Simulation summary

formula  system  theory  remark  result
the aqueous cleavage of the Si-Si bond of SiH(SiH3)2-SiH3 (a cluster model of silicon) by OH⁻  no further explicit waters, etchant at 1 mol/L, associative path  PBE0-D3(BJ)/SMD//B3LYP-D4  this method missed its lab check; with so few waters the separated reactants lie too high, so the etchant seems too reactive  Gibbs energy of the reactant complex relative to the separated reactants (25 °C) 18.5 kJ/mol; Gibbs energy of the first transition state relative to the separated reactants (Si-O forms, 25 °C) 34.8 kJ/mol; Gibbs energy of the first intermediate relative to the separated reactants (adduct, 25 °C) -19.8 kJ/mol; Gibbs energy of the second transition state relative to the separated reactants (Si-Si breaks, 25 °C) 4.9 kJ/mol; Gibbs energy of the second intermediate relative to the separated reactants (with the bond broken and a new group on the center, 25 °C) -7.6 kJ/mol; Gibbs energy of the third transition state relative to the separated reactants (H transfer, 25 °C) -3.7 kJ/mol
the aqueous cleavage of the Si-Si bond of SiF2-Si on an edge of a ten-atom cage cut from silicon and capped with H, as on a (100) face (a cluster model of silicon) by acid hydrolysis with H3O⁺  3 further explicit waters, etchant at 1 mol/L, associative path  PBE0-D3(BJ)/SMD//B3LYP-D4  this method missed its lab check; probably too high, as the hydronium must stay beside the bond  Gibbs energy of the reactant complex relative to the separated reactants (25 °C) 35.3 kJ/mol; Gibbs energy of the first intermediate relative to the separated reactants (adduct, 25 °C) 73.3 kJ/mol; Gibbs energy of the second intermediate relative to the separated reactants (adduct, 25 °C) 87.4 kJ/mol; Gibbs energy of the third intermediate relative to the separated reactants (with the bond broken and a new group on the center, 25 °C) 117.1 kJ/mol; Gibbs energy of the product complex relative to the separated reactants (25 °C) -33.0 kJ/mol
splitting of the silicon model compound SiF3-SiH2SiH3 at the Si-Si bond by the HF2⁻ anion in water  3 additional explicit H₂O, etchant at 1 mol L⁻¹, associative reaction path  LC-ωPBE-D3(BJ)/SMD//B3LYP-D4  this method missed its lab check  Gibbs energy of the reactant complex relative to the separated reactants (25 °C) 24.6 kJ/mol; Gibbs energy of the first intermediate relative to the separated reactants (adduct, 25 °C) -12.5 kJ/mol; Gibbs energy of the second transition state relative to the separated reactants (Si-F forms and H transfer, 25 °C) 13.1 kJ/mol; Gibbs energy of the second intermediate relative to the separated reactants (adduct, 25 °C) -0.7 kJ/mol; Gibbs energy of the third transition state relative to the separated reactants (Si-Si breaks and H transfer, 25 °C) 62.0 kJ/mol; Gibbs energy of the product complex relative to the separated reactants (25 °C) -134.2 kJ/mol
the aqueous cleavage of the Zr-O bond of Zr(OH)F2-OZr(OH)3 (a cluster model of ZrO2) by OH⁻  3 further explicit waters, etchant at 1 mol/L, hydrolysis  PBE0-D3(BJ)/SMD//B3LYP-D4  this method missed its lab check; includes the metal's uptake of water; the metal may hold too few waters; forms with a further bridge, which can be much lower, were left out  Gibbs energy of the reactant complex relative to the separated reactants (25 °C) -114.8 kJ/mol; Gibbs energy of the transition state relative to the separated reactants (Zr-O breaks, 25 °C) -62.1 kJ/mol; Gibbs energy of the product complex relative to the separated reactants (25 °C) -79.4 kJ/mol
aqueous cleavage of the Ge-Ge bond of Ge(OGeH3)3-GeH3 (a cluster model of germanium under its native oxide) by HF  3 additional explicit H₂O, etchant at 1 mol L⁻¹, associative reaction path  r2SCAN-D4/SMD//B3LYP-D4  this method missed its lab check  Gibbs energy of the reactant complex relative to the separated reactants (25 °C) 14.5 kJ/mol; Gibbs energy of the first transition state relative to the separated reactants (Ge-F forms and 2 H transfers, 25 °C) 38.8 kJ/mol; Gibbs energy of the first intermediate relative to the separated reactants (adduct, 25 °C) 36.1 kJ/mol; Gibbs energy of the second transition state relative to the separated reactants (Ge-Ge breaks, 25 °C) 150.2 kJ/mol; Gibbs energy of the second intermediate relative to the separated reactants (with the bond broken and a new group on the center, 25 °C) 134.6 kJ/mol; Gibbs energy of the third transition state relative to the separated reactants (2 H transfers, 25 °C) 133.1 kJ/mol
the aqueous cleavage of the Si-Si bond of SiF3-SiH3 (a cluster model of silicon) by HF with H3O⁺  3 further explicit waters, etchant at 1 mol/L, its parts already together, associative path  ωB97M-V/C-PCM//B3LYP-D4  this method missed its lab check  Gibbs energy of the reactant complex relative to the separated reactants (25 °C) 37.5 kJ/mol; Gibbs energy of the first transition state relative to the separated reactants (Si-F forms and H transfer, 25 °C) 51.3 kJ/mol; Gibbs energy of the intermediate relative to the separated reactants (adduct, 25 °C) 66.6 kJ/mol; Gibbs energy of the second transition state relative to the separated reactants (Si-Si breaks and H transfer, 25 °C) 163.9 kJ/mol; Gibbs energy of the product complex relative to the separated reactants (25 °C) -68.4 kJ/mol
Si-O bond breaking by aqueous F⁻/NH4⁺ etchant in the Si(OSiH3)(CH3)2-OSiH3 cluster model of low-k carbon-doped oxide  reactants plus 3 explicit H2O, preformed etchant complex conc. 1 M, associative mechanism  ωB97M-V/SMD//B3LYP-D4  this method missed its lab check  Gibbs energy of the reactant complex relative to the separated reactants (25 °C) 36.2 kJ/mol; Gibbs energy of the first transition state relative to the separated reactants (Si-F forms, 25 °C) 63.7 kJ/mol; Gibbs energy of the intermediate relative to the separated reactants (adduct, 25 °C) 59.7 kJ/mol; Gibbs energy of the second transition state relative to the separated reactants (Si-O breaks, 25 °C) 78.0 kJ/mol; Gibbs energy of the product complex relative to the separated reactants (25 °C) 54.4 kJ/mol
splitting of the silicon model compound SiH(SiH3)2-SiH3 at the Si-Si bond by the HF2⁻ anion in water  2 additional explicit H₂O, etchant at 1 mol L⁻¹, associative reaction path  PBE0-D3(BJ)/SMD//B3LYP-D4  this method missed its lab check  Gibbs energy of the reactant complex relative to the separated reactants (25 °C) 30.5 kJ/mol; Gibbs energy of the first transition state relative to the separated reactants (Si-F forms, 25 °C) 76.8 kJ/mol; Gibbs energy of the first intermediate relative to the separated reactants (adduct, 25 °C) 70.4 kJ/mol; Gibbs energy of the second transition state relative to the separated reactants (Si-Si breaks, 25 °C) 110.8 kJ/mol; Gibbs energy of the second intermediate relative to the separated reactants (with the bond broken and a new group on the center, 25 °C) 113.1 kJ/mol; Gibbs energy of the third transition state relative to the separated reactants (H transfer, 25 °C) 113.7 kJ/mol
the aqueous cleavage of the Si-N bond of Si(NH2)2(OH)-NH2 (a cluster model of silicon nitride) by water (helped by NH3)  3 further explicit waters, etchant at 1 mol/L, direct path with no adduct  ωB97M-V/SMD//B3LYP-D4  this method missed its lab check  Gibbs energy of the reactant complex relative to the separated reactants (25 °C) 18.9 kJ/mol; Gibbs energy of the transition state relative to the separated reactants (Si-O forms, Si-N breaks and H transfer, 25 °C) 58.9 kJ/mol; Gibbs energy of the product complex relative to the separated reactants (25 °C) -33.8 kJ/mol
HF2⁻-induced Si–C bond scission in Si(CH3)(OH)2–CH3 (low-k OSG cluster model) in aqueous solution  3 additional explicit H₂O, etchant at 1 mol L⁻¹, associative reaction path  ωB97M-V/SMD//B3LYP-D4  this method missed its lab check  Gibbs energy of the reactant complex relative to the separated reactants (25 °C) 15.9 kJ/mol; Gibbs energy of the first transition state relative to the separated reactants (Si-F forms, 25 °C) 64.6 kJ/mol; Gibbs energy of the intermediate relative to the separated reactants (adduct, 25 °C) 62.0 kJ/mol; Gibbs energy of the second transition state relative to the separated reactants (Si-C breaks and H transfer, 25 °C) 151.8 kJ/mol; Gibbs energy of the product complex relative to the separated reactants (25 °C) -91.3 kJ/mol
oxidation of Si(SiH3)F2-H at its Si-H bond by H2O2 with added NH3 in aqueous solution (cluster model of Si)  3 additional explicit water molecules, 1 M preassociated etchant, stepwise oxidation  ωB97M-V/C-PCM//B3LYP-D4  this method missed its lab check  Gibbs energy of the reactant complex relative to the separated reactants (25 °C) 28.7 kJ/mol; Gibbs energy of the first transition state relative to the separated reactants (Si-O forms and H transfer, 25 °C) 30.0 kJ/mol; Gibbs energy of the intermediate relative to the separated reactants (adduct, 25 °C) -8.0 kJ/mol; Gibbs energy of the product complex relative to the separated reactants (25 °C) -468.6 kJ/mol
reaction of the F⁻ ion with Si(SiH3)3-H (a cluster model of Si) in water that breaks the Si-H bond  2 additional explicit H₂O, etchant at 1 mol L⁻¹, associative reaction path  LC-ωPBE-D3(BJ)/SMD//B3LYP-D4  this method missed its lab check  Gibbs energy of the reactant complex relative to the separated reactants (25 °C) 32.7 kJ/mol; Gibbs energy of the first transition state relative to the separated reactants (Si-F forms, 25 °C) 60.6 kJ/mol; Gibbs energy of the intermediate relative to the separated reactants (adduct, 25 °C) 52.0 kJ/mol; Gibbs energy of the second transition state relative to the separated reactants (Si-H breaks and H transfer, 25 °C) 108.3 kJ/mol; Gibbs energy of the product complex relative to the separated reactants (25 °C) 4.4 kJ/mol
cleavage of the B–O bond in the borosilicate glass model cluster B(OH)2-OSi(OH)3 by aqueous HF  no additional explicit H2O molecules, 1 mol/L etchant, associative route  LC-ωPBE-D3(BJ)/SMD//B3LYP-D4  this method missed its lab check  Gibbs energy of the reactant complex relative to the separated reactants (25 °C) 8.7 kJ/mol; Gibbs energy of the first intermediate relative to the separated reactants (adduct, 25 °C) 70.7 kJ/mol; Gibbs energy of the second transition state relative to the separated reactants (H transfer, 25 °C) 84.8 kJ/mol; Gibbs energy of the second intermediate relative to the separated reactants (adduct, 25 °C) 5.4 kJ/mol; Gibbs energy of the third transition state relative to the separated reactants (B-O breaks and H transfer, 25 °C) 98.8 kJ/mol; Gibbs energy of the product complex relative to the separated reactants (25 °C) -3.0 kJ/mol
the aqueous oxidation of the Si-H bond of SiH(GeH3)2-H (a cluster model of SiGe) by H2O2 with HF  3 further explicit waters, etchant at 1 mol/L, its parts already together, multistep oxidation  r2SCAN-D4/SMD//B3LYP-D4  this method missed its lab check  Gibbs energy of the reactant complex relative to the separated reactants (25 °C) 27.0 kJ/mol; Gibbs energy of the first transition state relative to the separated reactants (Si-O forms and H transfer, 25 °C) 129.7 kJ/mol; Gibbs energy of the intermediate relative to the separated reactants (adduct, 25 °C) 95.3 kJ/mol; Gibbs energy of the second transition state relative to the separated reactants (H-O forms, Si-H breaks and O-O breaks, 25 °C) 101.3 kJ/mol; Gibbs energy of the product complex relative to the separated reactants (25 °C) -390.2 kJ/mol
SiF3-C6H5 cluster (modelling a low-k film, as deposited or after a plasma) undergoing H3O⁺-assisted hydrolysis of its Si-C bond in water  3 additional explicit H₂O, etchant at 1 mol L⁻¹, associative reaction path  r2SCAN-D4/SMD//B3LYP-D4  this method missed its lab check; probably too high, as the hydronium must stay beside the bond  Gibbs energy of the reactant complex relative to the separated reactants (25 °C) 31.8 kJ/mol; Gibbs energy of the first transition state relative to the separated reactants (Si-O forms, 25 °C) 58.8 kJ/mol; Gibbs energy of the intermediate relative to the separated reactants (adduct, 25 °C) 54.8 kJ/mol; Gibbs energy of the second transition state relative to the separated reactants (Si-C breaks and 2 H transfers, 25 °C) 125.7 kJ/mol; Gibbs energy of the product complex relative to the separated reactants (25 °C) -51.9 kJ/mol
aqueous cleavage of the Si-O bond of Si(OH)3-OB(OH)3⁻ (a cluster model of borosilicate glass) by water (helped by NH3)  3 additional explicit H₂O, etchant at 1 mol L⁻¹, associative reaction path  PBE0-D3(BJ)/SMD//B3LYP-D4  this method missed its lab check  Gibbs energy of the reactant complex relative to the separated reactants (25 °C) 20.5 kJ/mol; Gibbs energy of the first transition state relative to the separated reactants (Si-O forms and H transfer, 25 °C) 64.3 kJ/mol; Gibbs energy of the first intermediate relative to the separated reactants (adduct, 25 °C) 61.5 kJ/mol; Gibbs energy of the second intermediate relative to the separated reactants (adduct, 25 °C) 46.8 kJ/mol; Gibbs energy of the third transition state relative to the separated reactants (Si-O breaks, 25 °C) 54.7 kJ/mol; Gibbs energy of the product complex relative to the separated reactants (25 °C) 10.9 kJ/mol